Computed values

[CCSD(T)//ωB97X-D3(BJ) (ωB97X-V for some structures)] gas-phase oxidative addition MoCp(CO)(NO) + H2O → MoHCp(OH)(CO)(NO) (remark: the same calculation in ωB97M-V missed its lab check on transition metals' reaction enthalpies): reaction enthalpy at 298 K = -76.2 kJ/mol
[r2SCAN] Mn at the Σ27 (115)[1-10] symmetric tilt grain boundary in fcc Cu, occupying Cu lattice sites, 1.0 solutes per nm² (remark: may depend on the cell's size): shortest Mn-Cu distance = 2.55 Å, expansion normal to the boundary, relative to the clean one = 0.02 Å
[r2SCAN] aluminium [Fm-3m, cubic], under uniaxial tension along [100], all other stress components relaxed: strain energy (at 1% tensile strain) = 0.5 meV/atom, strain energy (at 2.5% tensile strain) = 3.0 meV/atom, strain energy (at 5% tensile strain) = 11.6 meV/atom, strain energy (at 7.5% tensile strain) = 25.1 meV/atom, strain energy (at 10% tensile strain) = 43.1 meV/atom, strain energy (at 12.5% tensile strain) = 64.9 meV/atom
[PBEsol + non-self-consistent spin-orbit coupling on rescaled r2SCAN geometries] tungsten silicide [I4/mmm, tetragonal], freestanding 1.95-nm-thick (001)-oriented thin film, 15 atomic planes, both surfaces ending in Si 1.29 Å above the adjacent W plane as cut: density of states at the Fermi level = 0.252 states/(eV atom)
[LAK on r2SCAN geometries] reduced-density amorphous InGaZnO₄ (ρ = 5.53 g cm⁻³), Ga atom (bonded to 4 O at 1.83 to 1.87 Å), sample 1, generated by quenching, no defect introduced (remark: such values missed their lab check; a learned potential made the glass): quadrupole coupling C_Q of ⁷¹Ga = -12.5 MHz
[transition-state theory on r2SCAN+rVV10] a-Al₂O₃ slab with 7.2 surface OH per nm², reaction O-[C4H12NSi]* + WF6 → O-WF5* + [C4H12NSi]F at a full inhibitor layer of bis(dimethylamino)dimethylsilane (bound by SiMe2(NMe2)2 + H* → SiC4H12N* + C2H7N; 1.8 per nm²), 1.11 nm² periodic slab, gas held at 10 Pa (remark: not checked against measurements; an unconfirmed saddle; one patch of a glass that a learned potential made; the slab has a lower form; with estimated vibrations): log10 of the prefactor of the reaction from the adsorbed state in s⁻¹ (400 °C) = 11.8, log10 of the rate constant of the reaction from the adsorbed state in s⁻¹ (400 °C) = 2.5
[PBEsol ΔSCF on r2SCAN+rVV10 geometries] clean (100) surface of silicon with p(2×2) ordering of buckled dimers, Zr atom (bonded to 4 Cl, and to 2 Si of the surface) of intact adsorbed ZrCl4, at a coverage of 0.85/nm² (remark: its lab check passed, but had no case like this; partly dissociated, with a bond stretched by over 18%; its calibration, in a metal, may not carry over; at best metastable, as a reacted form is lower; less sure, as electrons probably drifted into a level that the hole pulls down; less sure for a transition metal in a compound): core-level Zr 3d5/2 binding energy (from the vacuum level of the adsorbate-free surface, calibrated to one measured line) = 185.56 eV
[r2SCAN+rVV10] freestanding ZrO₂ membrane with (001) faces and 6 cation layers, derived from the monoclinic P21/c polymorph, double-sided H₂O adsorption, 2 per side per 27 Å² cell (remark: not checked against measurements; sensitive to the arrangement of H; the k-mesh can miss a band edge): ionisation energy (mean of both faces) = 6.46 eV, electron affinity (mean of both faces) = 2.24 eV, calculated band gap (counting any surface states) = 4.23 eV
[RPBE on rescaled r2SCAN geometries] ruthenium monoaluminide [Pm-3m, cubic], isolated [100] wire in vacuum, 0.58 nm in diameter,, 6 atoms per unit cell, composition Al₃Ru₃: largest atomic magnetic moment = 0.44 μB, lowest atomic magnetic moment (negative if opposed to the largest) = -0.01 μB, net sum of the atomic magnetic moments (per 6-atom cell) = 1.24 μB
[optB88-vdW//rev-vdW-DF2] reaction Ru(acac)3(g) + [Al(N(CH3)2)3]2(g) → Ru(s) + 2 Al(N(CH3)2)2(acac)(g) + Hacac(g) + 2 CH3NCH2(g) + 1/2 H2(g), Hacac: acetylacetone (enol), acac: acetylacetonate (remark: this method missed its lab check, putting depositions too far uphill): electronic reaction energy = 0.33 eV, reaction free energy with each gas at 1 bar (200 °C) = -3.02 eV, reaction free energy with each gas at 1 bar (300 °C) = -3.63 eV, reaction free energy with each gas at 1 bar (400 °C) = -4.25 eV
[r2SCAN-D4//ωB97X-D3(BJ)] the gas-phase dissociation Ti(NH2)(NMe2)2 → Ti(NMe2)2 + NH2 (remark: not checked against measurements): bond dissociation energy at 0 K = 3.97 eV
[RPBE//rev-vdW-DF2] Si₃H₈* on Ni/Si-terminated NiSi(111) with Si* preadsorbed at 2.6 nm⁻², supercell area of 1.16 nm² (remark: the same calculation in rev-vdW-DF2 missed its lab check on clean surfaces; an adsorbed state may be short-lived): change in adsorption energy from the clean surface (positive if weaker) = 0.01 eV